First-principles data

At the r2SCAN level, Ti8CuSb2 (C2/m) shows a 3d orbital population per Ti atom (occupied states) of 3.0, an EF-referenced center of mass of the occupied Ti 3d partial DOS of -1.34 eV, a 3d orbital population per Cu atom (occupied states) of 9.7, an EF-referenced center of mass of the occupied Cu 3d partial DOS of -3.40 eV, a 5s orbital population per Sb atom (occupied states) of 1.5 and an EF-referenced center of mass of the occupied Sb 5s partial DOS of -10.67 eV. At the r2SCAN level, V6IrSn (Pm-3) shows a 5p orbital population per Sn atom (occupied states) of 3.2 and an EF-referenced center of mass of the occupied Sn 5p partial DOS of -3.82 eV. According to r2SCAN, Mn4AuSiC2 (P-6m2) has a 2p orbital population per C atom (occupied states) of 3.4 and an EF-referenced center of mass of the occupied C 2p partial DOS of -5.31 eV. At the r2SCAN level, Hf4MoS (C2/m) shows a 5d orbital population per Hf atom (occupied states) of 3.0, an EF-referenced center of mass of the occupied Hf 5d partial DOS of -2.01 eV, a 4d orbital population per Mo atom (occupied states) of 5.5, an EF-referenced center of mass of the occupied Mo 4d partial DOS of -1.70 eV, a 3p orbital population per S atom (occupied states) of 4.4 and an EF-referenced center of mass of the occupied S 3p partial DOS of -6.15 eV. At the r2SCAN level, Ba2YSn2F11 (P3_2) shows a 5p orbital population per Ba atom (occupied states) of 5.9, a normalized first moment of the occupied Ba 5p projected density of states about the VBM of -10.87 eV, a 4d orbital population per Y atom (occupied states) of 1.0, a normalized first moment of the occupied Y 4d projected density of states about the VBM of -4.38 eV, a 5s orbital population per Sn atom (occupied states) of 1.6 and a normalized first moment of the occupied Sn 5s projected density of states about the VBM of -3.40 eV. At the r2SCAN level, Sr2Rh4AgSn3 (P-4m2) shows a 4d orbital population per Rh atom (occupied states) of 8.6, an EF-referenced center of mass of the occupied Rh 4d partial DOS of -2.13 eV, a 4d orbital population per Ag atom (occupied states) of 9.8, an EF-referenced center of mass of the occupied Ag 4d partial DOS of -4.76 eV, a 5s orbital population per Sn atom (occupied states) of 1.5 and an EF-referenced center of mass of the occupied Sn 5s partial DOS of -7.85 eV. At the r2SCAN level, PtIr5S8 (F-43m) shows a 5d orbital population per Pt atom (occupied states) of 8.8, an EF-referenced center of mass of the occupied Pt 5d partial DOS of -3.33 eV, a 5d orbital population per Ir atom (occupied states) of 7.6, an EF-referenced center of mass of the occupied Ir 5d partial DOS of -3.26 eV, a 3p orbital population per S atom (occupied states) of 4.3 and an EF-referenced center of mass of the occupied S 3p partial DOS of -5.27 eV. At the r²SCAN+rVV10 level, K2TcBr2Cl4 (C2/m) shows a 3p orbital population per K atom (occupied states) of 6.0, a normalized first moment of the occupied K 3p projected density of states about the VBM of -12.05 eV, a 4d orbital population per Tc atom (occupied states) of 5.2, a normalized first moment of the occupied Tc 4d projected density of states about the VBM of -2.72 eV, a 4p orbital population per Br atom (occupied states) of 5.4 and a normalized first moment of the occupied Br 4p projected density of states about the VBM of -1.53 eV. At the r2SCAN level, Sc4ZnC2S (P-6m2) shows a 3p orbital population per S atom (occupied states) of 4.8 and an EF-referenced center of mass of the occupied S 3p partial DOS of -4.18 eV. According to r2SCAN, Ti2Ni2InBi (I-42d) has a 3d orbital population per Ti atom (occupied states) of 2.9, a normalized first moment of the occupied Ti 3d projected density of states about the VBM of -1.53 eV, a 3d orbital population per Ni atom (occupied states) of 8.8, a normalized first moment of the occupied Ni 3d projected density of states about the VBM of -2.16 eV, a 5s orbital population per In atom (occupied states) of 1.3 and a normalized first moment of the occupied In 5s projected density of states about the VBM of -5.94 eV. At the r²SCAN+U+rVV10 level, KTl2WCl8 (P2/m) shows a 3p orbital population per Cl atom (occupied states) of 5.4 and a normalized first moment of the occupied Cl 3p projected density of states about the VBM of -2.67 eV. At the r2SCAN level, CaYCuZn (P4mm) shows a 4d orbital population per Y atom (occupied states) of 2.6, an EF-referenced center of mass of the occupied Y 4d partial DOS of -1.82 eV, a 3d orbital population per Cu atom (occupied states) of 9.8, an EF-referenced center of mass of the occupied Cu 3d partial DOS of -3.00 eV, a 3d orbital population per Zn atom (occupied states) of 10 and an EF-referenced center of mass of the occupied Zn 3d partial DOS of -7.23 eV. At the r²SCAN+U level, SrZnPuO5 (C2/c) shows a 3d orbital population per Zn atom (occupied states) of 9.9, a normalized first moment of the occupied Zn 3d projected density of states about the VBM of -4.97 eV, a 6d orbital population per Pu atom (occupied states) of 1.6, a normalized first moment of the occupied Pu 6d projected density of states about the VBM of -3.57 eV, a 5f orbital population per Pu atom (occupied states) of 4.7 and a normalized first moment of the occupied Pu 5f projected density of states about the VBM of -1.90 eV. According to r2SCAN, La2Cu3GaAl4 (P-4m2) has a 4s orbital population per Ga atom (occupied states) of 1.0, an EF-referenced center of mass of the occupied Ga 4s partial DOS of -6.90 eV, a 4p orbital population per Ga atom (occupied states) of 2.4, an EF-referenced center of mass of the occupied Ga 4p partial DOS of -3.18 eV, a 3p orbital population per Al atom (occupied states) of 2.3 and an EF-referenced center of mass of the occupied Al 3p partial DOS of -2.67 eV. At the r²SCAN+U level, CoNb2(P2O7)3 (P21/c) shows a 2p orbital population per O atom (occupied states) of 4.9 and a normalized first moment of the occupied O 2p projected density of states about the VBM of -4.53 eV. According to r2SCAN, SrCaGe2O6 (C2/c) has a 4s orbital population per Ge atom (occupied states) of 0.5, a normalized first moment of the occupied Ge 4s projected density of states about the VBM of -7.05 eV, a 4p orbital population per Ge atom (occupied states) of 1.0, a normalized first moment of the occupied Ge 4p projected density of states about the VBM of -3.84 eV, a 2p orbital population per O atom (occupied states) of 5.1 and a normalized first moment of the occupied O 2p projected density of states about the VBM of -2.16 eV. At the r2SCAN level, CsTbP4O12 (P2_1) shows a 2p orbital population per O atom (occupied states) of 5.0 and a normalized first moment of the occupied O 2p projected density of states about the VBM of -2.75 eV. At the r²SCAN+rVV10 level, BiIn2Te4 (P4/nnc) shows a 6s orbital population per Bi atom (occupied states) of 2.0, a normalized first moment of the occupied Bi 6s projected density of states about the VBM of -10.49 eV, a 6p orbital population per Bi atom (occupied states) of 2.7, a normalized first moment of the occupied Bi 6p projected density of states about the VBM of -2.61 eV, a 5s orbital population per In atom (occupied states) of 1.1 and a normalized first moment of the occupied In 5s projected density of states about the VBM of -5.76 eV. At the r2SCAN level, Co6Zn5Ge (P2/m) shows a 3d orbital population per Co atom (occupied states) of 7.9, an EF-referenced center of mass of the occupied Co 3d partial DOS of -2.52 eV, a 3d orbital population per Zn atom (occupied states) of 10, an EF-referenced center of mass of the occupied Zn 3d partial DOS of -7.71 eV, a 4s orbital population per Ge atom (occupied states) of 1.6 and an EF-referenced center of mass of the occupied Ge 4s partial DOS of -10.01 eV. At the r²SCAN+U level, Ti7Cl16 (P21/c) shows a 3d orbital population per Ti atom (occupied states) of 2.6, a normalized first moment of the occupied Ti 3d projected density of states about the VBM of -2.12 eV, a 3p orbital population per Cl atom (occupied states) of 5.5 and a normalized first moment of the occupied Cl 3p projected density of states about the VBM of -4.52 eV. At the r2SCAN level, Sc4CO3 (Pm-3m) shows a 3d orbital population per Sc atom (occupied states) of 1.7, an EF-referenced center of mass of the occupied Sc 3d partial DOS of -4.13 eV, a 2p orbital population per C atom (occupied states) of 3.5, an EF-referenced center of mass of the occupied C 2p partial DOS of -3.02 eV, a 2p orbital population per O atom (occupied states) of 5.0 and an EF-referenced center of mass of the occupied O 2p partial DOS of -6.89 eV. According to r²SCAN+rVV10, K3La3ZrSe8 (R-3m) has a 3p orbital population per K atom (occupied states) of 6.0, a normalized first moment of the occupied K 3p projected density of states about the VBM of -12.88 eV, a 5d orbital population per La atom (occupied states) of 1.7, a 4f orbital population per La atom (occupied states) of 0.2, a normalized first moment of the occupied La 4f projected density of states about the VBM of -0.75 eV and a 4d orbital population per Zr atom (occupied states) of 2.5. According to r2SCAN, Mn2Co2NiPtGa2 (P-4m2) has a 3d orbital population per Mn atom (occupied states) of 5.7, an EF-referenced center of mass of the occupied Mn 3d partial DOS of -2.53 eV, a 3d orbital population per Co atom (occupied states) of 7.9, an EF-referenced center of mass of the occupied Co 3d partial DOS of -1.93 eV, a 3d orbital population per Ni atom (occupied states) of 8.8 and an EF-referenced center of mass of the occupied Ni 3d partial DOS of -2.31 eV. At the r2SCAN level, Al2C (P-3m1) shows a 3p orbital population per Al atom (occupied states) of 1.7, a 2p orbital population per C atom (occupied states) of 3.9 and an EF-referenced center of mass of the occupied C 2p partial DOS of -3.86 eV. According to r2SCAN, La2RuN3 (Immm) has a 2p orbital population per N atom (occupied states) of 3.9 and an EF-referenced center of mass of the occupied N 2p partial DOS of -2.78 eV. At the r²SCAN+rVV10 level, C16H12O4Sn (P-42_1c) shows a 5s orbital population per Sn atom (occupied states) of 1.0, a normalized first moment of the occupied Sn 5s projected density of states about the VBM of -7.88 eV, a 5p orbital population per Sn atom (occupied states) of 1.7, a normalized first moment of the occupied Sn 5p projected density of states about the VBM of -3.13 eV, a 1s orbital population per H atom (occupied states) of 0.7 and a normalized first moment of the occupied H 1s projected density of states about the VBM of -6.25 eV. According to r2SCAN, Y6CuAg5 (Immm) has a 4d orbital population per Y atom (occupied states) of 2.2, an EF-referenced center of mass of the occupied Y 4d partial DOS of -1.89 eV, a 3d orbital population per Cu atom (occupied states) of 9.7, an EF-referenced center of mass of the occupied Cu 3d partial DOS of -3.01 eV, a 4d orbital population per Ag atom (occupied states) of 9.7 and an EF-referenced center of mass of the occupied Ag 4d partial DOS of -5.26 eV. At the r2SCAN level, Ba2ScMg3Sn4 (P-4m2) shows a 5p orbital population per Ba atom (occupied states) of 6.0, an EF-referenced center of mass of the occupied Ba 5p partial DOS of -14.34 eV, a 3d orbital population per Sc atom (occupied states) of 1.7, an EF-referenced center of mass of the occupied Sc 3d partial DOS of -1.85 eV, a 5s orbital population per Sn atom (occupied states) of 1.7 and an EF-referenced center of mass of the occupied Sn 5s partial DOS of -7.53 eV. According to r2SCAN, Y3Ni2In3 (P-62m) has a 4d orbital population per Y atom (occupied states) of 2.2, an EF-referenced center of mass of the occupied Y 4d partial DOS of -2.05 eV, a 3d orbital population per Ni atom (occupied states) of 8.9, an EF-referenced center of mass of the occupied Ni 3d partial DOS of -1.70 eV, a 5s orbital population per In atom (occupied states) of 1.1 and an EF-referenced center of mass of the occupied In 5s partial DOS of -5.79 eV. At the r2SCAN level, BaSr3 (Pmmm) shows a 5p orbital population per Ba atom (occupied states) of 6.0 and an EF-referenced center of mass of the occupied Ba 5p partial DOS of -14.74 eV. At the r2SCAN level, Sc2AgGa9 (P4/mmm) shows a 4p orbital population per Ga atom (occupied states) of 2.0 and an EF-referenced center of mass of the occupied Ga 4p partial DOS of -4.14 eV. According to r2SCAN, Cu2NiAl (Pmmn) has a 3d orbital population per Cu atom (occupied states) of 9.7, an EF-referenced center of mass of the occupied Cu 3d partial DOS of -3.45 eV, a 3d orbital population per Ni atom (occupied states) of 9.0, an EF-referenced center of mass of the occupied Ni 3d partial DOS of -1.78 eV, a 3p orbital population per Al atom (occupied states) of 2.7 and an EF-referenced center of mass of the occupied Al 3p partial DOS of -4.11 eV.